At the hybrid DFT (HSE06) level, ZrPb2CGe2 (space group I-4m2) shows a formation energy per atom of 0.80 eV atom⁻¹. At the DFT (r2SCAN) level, Au3GeS4 (space group I-42m) shows a formation energy per atom of -0.04 eV atom⁻¹. According to rev-vdW-DF2, wurtzite-derived Mg2PN3 has a formation energy per atom of -1.10 eV atom⁻¹. At the MACE-MPA-0 (machine-learned potential) level, Cu2SnSTeSe (space group P21) shows a formation energy per atom of -0.24 eV atom⁻¹. At the vdW-DF3-opt1 level, Sr4Te3S (space group Pm-3m) shows a formation energy per atom of -1.92 eV atom⁻¹. At the GAM level, In2SeS (space group R3m) (remark: doubtful: it relaxed to a cell whose proportions differ from the given one's by over 8%) shows a formation energy per atom of -0.27 eV atom⁻¹. According to DFT (PBEsol), quaternary Heusler MnCoNiSn has a formation energy per atom of -0.10 eV atom⁻¹. At the hybrid DFT (HSE06) level, Ti3Ge (space group Pm-3n) (remark: doubtful: it includes the strain energy of another functional's geometry) shows a formation energy per atom of -0.41 eV atom⁻¹.